HfZrSr2O6 in I4/m | DFT (PBE) (remark: without LO-TO splitting) | ω_max(Γ) 790 cm^-1
W2CaBaO8 in I-4, -1.5% biaxial strain in the (001) plane | DFT-LDA | calculated Eg^dir 4.072 eV
Ge | DFT (PBEsol) | density of states within about 0.2 eV of the Fermi energy 0.018 states/eV per atom | G_VRH 48.07 GPa | aggregate Young's modulus Y (VRH) 116.6 GPa | C11 114.8 GPa | C12 43.98 GPa | C44 59.01 GPa; vs expt.: shear modulus = 56.4 GPa (treated as isotropic solid), Young's modulus = 131.6 GPa (isotropic aggregate from single-crystal elastic constants), C11 = 124 GPa (diamond, 298 K, ultrasound), C12 = 48.3 GPa (single crystal, 298 K, adiabatic), C44 = 67 GPa (single crystal, 293 K, ultrasonic)
Bi2PbTe4, nanosheet | HSE06@PBE | calculated bandgap energy 1.40 eV